Simulation summary

Ge(100)-(2×1), with one OH and one H on each dimer, and every OH on the same side of the row, band of the torsion of OH bonded to Ge (the lower in wavenumber of 2 such; one mode per cell) at the reacting site after the step O-H* + Hf(NEtMe)4 → O-Hf(NEtMe)3* + HNEtMe, 1.3 nm² cell
functional: r²SCAN+rVV10
remark: the product may have lower forms
harmonic normal-mode frequency: 300 cm-1
vibrational wavenumber in the harmonic approximation with hydrogen exchanged for deuterium: 213 cm-1

reaction ring-C6* → chain-C6* on Al/Ni-terminated NiAl(110), chain-C6: a chain of bare carbon atoms, ring-C6: a ring of bare carbon atoms
functional: rev-vdW-DF2
remark: this method missed its lab check
transition-state energy relative to the adsorbed reactant: 0.70 eV

adsorbed COOH on Al-terminated RuAl(100)
functional: rev-vdW-DF2
net adsorbate charge (Bader partitioning of the electron density): -1.00 e
adsorption-induced work function change at a coverage of one adsorbate per 1.07 nm²: -0.10 eV
top harmonic vibrational frequency of the adsorbed species: 3452 cm-1

amorphous multicomponent oxide with In, Ga and Zn cations in a mole ratio of 2:1:3, Zn atom (bonded to 5 O at 1.92 to 2.50 Å), melt-quench model no. 1, without defects
functional: LAK on r²SCAN geometries
remark: such values missed their lab check; a learned potential made the glass
⁶⁷Zn quadrupolar coupling constant C_Q: -22.4 MHz

reaction SiN(C(CH3)(NCH(CH3)2))(CH(CH3)2)* → iPr-amd* + Si* on Si-terminated NiSi2(111), iPr-amd: N,N'-diisopropylacetamidinate
functional: rev-vdW-DF2
N-Si bond length in the transition state (breaking bond): 3.01 angstrom
ν_imag of the transition state (magnitude, slab frozen): 61 cm-1
net Bader charge of the adsorbate at the transition state: -0.48 e
change in forward activation energy on including zero-point energy: -0.07 eV

tetragonal molybdenum disilicide (MoSi2) (I4/mmm), tungsten substituting for silicon
functional: GGA-PBEsol
remark: not checked against measurements
formation energy relative to the most stable W site in the extreme Mo-rich limit, where a native defect has zero formation energy: 0.00 eV
formation energy relative to the most stable W site in the extreme Si-rich limit, where a native defect has zero formation energy: 8.22 eV
ΔE_f relative to the most stable W site (midpoint chemical potentials): 3.90 eV

the reaction Ti(N(CH3)2)Cl2* → Ti(N(CH3)2)Cl* + Cl* on N/Ti-terminated TiN(100)
functional: optB88-vdW//rev-vdW-DF2
remark: the same calculation in rev-vdW-DF2 missed its lab check
transition-state energy relative to the adsorbed reactant: 0.97 eV

pseudomorphic Pt film on Al(111)
functional: GGA-PBEsol
remark: the same calculation in r2SCAN+rVV10 missed its lab check on wetting
wetting energy per atom for monolayer 1 (relative to unstrained bulk metal, negative if wetting is favorable): -0.81 eV
ΔE per atom for adding monolayer 2 from unstrained bulk metal: 0.25 eV
ΔE per atom for adding monolayer 3 from unstrained bulk metal: 0.17 eV
difference in surface energy between the 1 ML-covered and clean substrate, film atoms referenced to the bulk metal: -1.87 J/m2
subsurface burial energy of the first monolayer, per atom (negative if burial is favored): -0.59 eV

amorphous In-Ga-Zn oxide (In:Ga:Zn = 4:1:1), O atom (neighbours Ga at 1.82 Å (which has 4 O), In at 2.11 Å (6 O), In at 2.34 Å (6 O)), defect-free, quenched sample 3, 1 eV broadening, energy scale calibrated to ZnO's measured peak
functional: r²SCAN with a full core hole
remark: such values missed their lab check; a learned potential made the glass
O K-edge absorption onset at a cross section of 0.25 Mb: 531.44 eV
spectral centroid E_c of the oxygen K-edge absorption in the range 528 to 548 eV: 538.29 eV
position of the 1st of 3 absorption peaks at the O K edge: 533.3 eV
hν at the 2nd of 3 O K-edge absorption maxima: 537.7 eV
energy of the 3rd of 3 peaks in the O K-edge XAS spectrum: 545.5 eV

amorphous multicomponent oxide with In, Ga and Zn cations in a mole ratio of 5:1:6, Zn atom (bonded to 4 O at 1.91 to 1.99 Å) (the higher in coupling of 2 such), melt-quench model no. 2, without defects
functional: r²SCAN
remark: such values missed their lab check; a learned potential made the glass
⁶⁷Zn quadrupolar coupling constant C_Q: -12.2 MHz
electric field gradient asymmetry parameter: 0.53

orthorhombic Hf0.5Zr0.5O2 between TiN(111) electrodes, Hf atom (bonded to 6 O at 2.04 to 2.42 Å; 2.7 Å into the orthorhombic Hf0.5Zr0.5O2 from the electrode's outer plane that the polarization points away from) in a stack
functional: LAK ΔSCF on r²SCAN geometries
remark: atoms' shifts narrowly missed their lab check; one small model of the interface; the stack's own moments are left out; a final state screened by an electron from the metal, up to 1 eV under the poorly screened one; the oxide's binding energies are probably too high
offset of the solid's Fermi-referenced Hf 4f binding energy from the vacuum-referenced Hf 4f ionization energy of gaseous HfF4: -8.58 eV

Ru(0001) with 1 ML of H in fcc sites, Si atom (in C9H24NO3Si, which has no bond to the surface; bonded to 3 O and C) of reacted (3-aminopropyl)triethoxysilane (turned into C9H24NO3Si (with H from the slab, with no bond to the surface)), adsorbate coverage of 0.63 per nm²
functional: PBEsol ΔSCF on r²SCAN+rVV10 geometries
remark: not checked against measurements; other products may be lower; the hole is probably overscreened in this small cell
core-level Si 2p3/2 binding-energy shift (relative to Si bonded to 3 O and C in gaseous APTES, after adding the adsorbate-free surface's work function): 0.73 eV

amorphous SiO2 with 4.1 Si-CH3 groups/nm², C atom (in C7H6O; bonded to H, O and C, and to C of the surface) of reacted benzaldehyde (turned into C8H9O (with CH3 from the slab, on Si)), adsorbate coverage of 0.69 per nm²
functional: PBEsol ΔSCF on r²SCAN+rVV10 geometries
remark: its lab check passed, but had no case like this; one small patch, and a learned potential made the glass; other products may be lower
carbon 1s ionisation energy referred to the adsorbate-free surface's vacuum level after calibration against a single measured line: 291.14 eV

Al-terminated Al3Ti(110) with one Ti atom 4.0 Å below the surface replaced by In
functional: RPBE on rescaled rev-vdW-DF2 geometries
remark: the same calculation in rev-vdW-DF2 missed its lab check on pure metals
ΔE_sub (In from InH3(g) − 3/2 H2(g), Ti to Ti(s)): 0.48 eV

vapor-phase ligand metathesis of IrCl3 with Si2H6 giving IrHCl2 and SiH3SiH2Cl
functional: PW6B95-D3(BJ)//ωB97X-D3(BJ)
remark: not checked against measurements; strong spin-orbit coupling is left out
activation enthalpy at 298 K relative to the separated reactants on the triplet surface: -96.3 kJ mol⁻¹

electron-impact cracking of Mo(C2H4)(CO) gas to Mo(C2H4)⁺ + CO + 2e⁻
functional: r²SCAN-D4//ωB97X-D3(BJ)
remark: not checked against measurements; a ground state's spin is unsure
thermodynamic threshold (T = 0 K): 8.14 eV

amorphous multicomponent oxide with In, Ga and Zn cations in a mole ratio of 10:1:1, O atom (neighbours In at 2.05 Å (which has 3 O), In at 2.07 Å (5 O), In at 2.08 Å (5 O); 2.78 Å from the defect) at an O vacancy (charge +1; the missing O was bonded to 3 In; nearest metals In at 1.7 Å, In at 2.2 Å, In at 2.3 Å, In at 3.2 Å and In at 3.6 Å)
functional: HSE06 on r²SCAN geometries
remark: a learned potential made the glass; this form is never the stable one in HSE06
s contribution to the local spin moment in the PAW sphere: 0.005 electrons
p-electron spin moment of the atom within its PAW sphere: 0.056 electrons

the reaction IrCl3* + SiCl3* → IrCl2* + SiCl4* on Si-terminated IrSi(011) (axes b < a < c)
functional: harmonic transition-state theory on RPBE//rev-vdW-DF2
remark: a bond is so stretched that an adsorbate may be little more than its pieces; the barrier may be far too high, as the path may not begin at the reactant's lowest pose; the path may not begin at the reactant's pose; further bonds break past the saddle
200 °C forward rate constant per site at unit coverages, log10(k/s⁻¹): -6.3
300 °C forward rate constant per site at unit coverages, log10(k/s⁻¹): -3.1
400 °C forward rate constant per site at unit coverages, log10(k/s⁻¹): -0.8

SiClF adsorbed at the (011) face of PtSi with Si termination (axis convention b < a < c)
functional: r²SCAN+rVV10//rev-vdW-DF2
remark: the same calculation in rev-vdW-DF2 missed its lab check
formation energy referenced to gas-phase HF, SiH4, HCl and H2: -2.74 eV

amorphous Si4O5N2, reaction Si-N + NH3 → Si-NH2 + H-N of one molecule with one Si-N bond, at one 1.71 Å bond picked as typical, with the attacked Si bonded to 1 O and 3 N, and the leaving N to 3 Si at angles of 113° and 119° to the bond
functional: transition-state theory on r²SCAN+rVV10
remark: not checked against measurements; a learned potential made the glass; other bonds change too; may be several orders of magnitude too high; includes the molecule's move from another atom, where it may react more easily; the attacked bond doesn't fully break; no tunnelling or back reaction
common logarithm of the rate constant in s⁻¹ at T = 25 °C, given a molecule neighboring the bond: -28.0

amorphous HfO2 with 6.7 OH/nm², reaction C3H9Si* + H2O → C3H10OSi + H* at a full inhibitor layer of chlorotrimethylsilane (bound by SiMe3Cl + H* → SiC3H9* + HCl; 2.5 per nm²), slab cell with a surface area of 1.19 nm²
functional: optB88-vdW//r²SCAN+rVV10
remark: r2SCAN+rVV10 missed its lab check on layers' densities and losses; one patch of a glass that a learned potential made
ΔE‡ (from the adsorbed state): 2.12 eV
E_TS relative to the separated reactants: 1.17 eV
adsorbed-product state energy with respect to the isolated reactants: -0.35 eV
overall energy change of reaction from isolated reactants to isolated products: 0.55 eV
reaction energy for desorption of the gaseous product: 0.90 eV

Si(100)-(2×1), with one Cl on each dimer atom, etch step (*O)(*Si)(*SiCl)SiCl + Cl2(g) → (*Si)(*SiCl)SiCl2 + *OCl (Cl2 breaking the Si-O back bond; O inserted in one of its back bonds), 1.18 nm² cell
functional: HSE06-D3(BJ)//r²SCAN+rVV10
remark: its k-points omit Γ, so the gap may be too wide
calculated HOMO–LUMO gap of the thin slab before the step, including surface states: 2.16 eV
energy of the highest occupied state of the initial slab, referenced to vacuum: -6.58 eV
E_LUMO (slab, before reaction, vs. vacuum): -4.42 eV
calculated thin-slab band gap including surface states after the reaction step and removal of any gaseous product: 2.09 eV
highest occupied energy level of the slab relative to vacuum after the reaction step and removal of any gaseous product: -6.61 eV
lowest unoccupied energy level of the slab relative to vacuum after the reaction step and removal of any gaseous product: -4.52 eV

gas-phase reaction RhCp(C4H6) → RhCp + butadiene, C4H6: butadiene
functional: a collision-limit estimate on ωB97M(2)//PBE0-D3(BJ)
remark: not checked against measurements
upper-limit estimate of log10(k_∞ / s⁻¹) at T = 200 °C: -20.0
upper-limit estimate of log10(k_∞ / s⁻¹) at T = 300 °C: -13.0
upper-limit estimate of log10(k_∞ / s⁻¹) at T = 400 °C: -8.1

monoclinic InAl7N8 (Cm), erbium substituting for aluminum, alloy with ordered site occupancy, 2a crystallographic site with 4 adjacent nitrogen atoms, 1.91 Å away on average
functional: DD-RSH-CAM
zero-phonon line for electron capture in charge state +1: 4.73 eV
d_FC (electron capture, initial charge state +1): 0.66 eV
mean phonon energy E_ph for capture of an electron by the +1 charge state: 66 meV
lower bound on the electron–phonon coupling strength (Huang–Rhys S) for electron capture at defect charge +1: 10.1
classical barrier for electron capture by multiphonon emission at a center of charge +1: 6.26 eV
emission peak energy for radiative electron capture in charge state +1: 4.07 eV

aqueous-phase [CrCl4(H2O)2]−, spin-3/2 octahedral complex
functional: B3LYP-D4/C-PCM with no outer waters
O–H bond length for the most positively charged H: 0.972 angstrom
zero-point energy correction: 143.2 kJ mol⁻¹
ligancy of Cr: 6

adsorbed (CH3)3CN on Al-terminated Al3Ta(110)
functional: RPBE//rev-vdW-DF2
remark: the same calculation in rev-vdW-DF2 missed its lab check
reaction energy to form it from the gases CH4, NH3 and H2: 3.34 eV

α-quartz germanium dioxide, fluorine substituting for oxygen, charge 0, spin 1/2, about C1 symmetry, nucleus: O with 2 Ge at 1.73 to 1.74 Å, 4.14 Å from the atom with the most spin
functional: r²SCAN on HSE06 geometries
remark: this charge is never the stable one
¹⁷O NQCC: -6.94 MHz
Voronoi spin population of the atom: 0.008 electrons

Zr + I system (two neutral atoms in free space), Φ = V/V_C, with V_C the bare-nucleus Coulomb repulsion, lowest electronic state found
functional: scalar-relativistic r²SCAN
remark: not checked against measurements; r2SCAN's free Zr atom has a configuration that isn't the lowest in CCSD(T)
ratio of the interatomic potential to the unscreened nuclear Coulomb repulsion at 1.1 Å: 0.00644
ratio of the interatomic potential to the unscreened nuclear Coulomb repulsion at 1.2 Å: 0.00483
ratio of the interatomic potential to the unscreened nuclear Coulomb repulsion at 1.3 Å: 0.00361
ratio of the interatomic potential to the unscreened nuclear Coulomb repulsion at 1.4 Å: 0.00268
ratio of the interatomic potential to the unscreened nuclear Coulomb repulsion at 1.5 Å: 0.00195
ratio of the interatomic potential to the unscreened nuclear Coulomb repulsion at 1.6 Å: 0.00139

amorphous Si3N4 with surface densities of 4.3 NH2 and 4.3 NH per nm², reaction N-H* + Ru(EtCp)(dmpd) → N-Ru(dmpd)* + EtCpH (Ru(EtCp)(dmpd) = (2,4-dimethylpentadienyl)(ethylcyclopentadienyl)ruthenium) at a full inhibitor layer of acetic acid (bound by AcOH + NH2* → C2H3O2* + NH3; 4.3 per nm²), slab cell with a surface area of 1.16 nm²
functional: ωB97M-V//r²SCAN+rVV10
remark: not checked against measurements; a spectator ligand has slipped on or left its metal; its edge-sharing tetrahedra may be unusually reactive; one patch of a glass that a learned potential made; the slab has a lower form
E_TS relative to the separated reactants: 2.69 eV
ΔE‡ (from the adsorbed state): 3.80 eV
change in transition-state energy due to the inhibitor (inhibited − uninhibited, most favorable site on each): 1.25 eV
adsorbed-product state energy with respect to the isolated reactants: 2.72 eV

antiparallel bilayer of CdI2-type CaCl2 on InSe sliding from AbbA BaC to AbbA CbA stacking, stacking notation starts at the bottom, capitals mark anions, common in-plane lattice imposed on the layers
functional: HSE06-D3(BJ) on r²SCAN+rVV10 geometries
remark: not checked against measurements
shift in the vacuum electrostatic potential step, Δ(V_above − V_below): 62.9 mV
switchable out-of-plane polarization P_2D (half the absolute change in dipole per area): 0.278 pC/m

wet chemical oxidation of the Ga-P bond in GaP (cluster model Ga(OH)2(H2O)-PH2) by aqueous Br2, 3 extra explicit H2O, [etchant] = 1 M, multistep oxidation pathway
functional: r²SCAN-D4/SMD//B3LYP-D4
remark: this method missed its lab check; in ωB97M-V/SMD it lies below a neighboring minimum, so is no barrier from that side; the vibrations don't confirm a saddle; includes the metal's uptake of water; the metal may hold too few waters
Gibbs energy of the third transition state relative to the separated reactants (Ga-Br forms and P-Br breaks, 25 °C): -171.3 kJ/mol

an extra Cu atom in hydrogenated amorphous silicon carbide (SiC:H) with 42% H, charge 0, mean over cells' lowest sites
functional: HSE06 on r²SCAN geometries
remark: not checked against measurements; the glass is a bond-switching model
solution energy with a gas-phase Cu atom as reference: -1.15 eV